{"compound": "surface reaction NH3_ads → NH2_ads + H_ads on Rh(111) with 11.9 × 10¹⁴ cm⁻² of preadsorbed F", "system": "in-plane cell area 1.01 nm²", "method": "harmonic transition-state theory on RPBE//rev-vdW-DF2", "log10 of the forward rate constant in s⁻¹ (200 °C)": -17.0, "log10 of the forward rate constant in s⁻¹ (300 °C)": -11.8, "log10 of the forward rate constant in s⁻¹ (400 °C)": -8.1}